Computed values

According to optB88-vdW, ordered W$_{2}$SnTe$_{0.5}$S$_{3.5}$Se$_{2}$ (P1) (dopants on nearby sites) (remark: doubtful: it includes the strain energy of another functional's geometry) has a pair binding energy (negative = bound) of 0.656 eV.

At the HSE06+D3(BJ) level, HfZr$_{2}$Se$_{3}$S$_{3}$ (Cm) shows a calculated bandgap of 1.30 eV.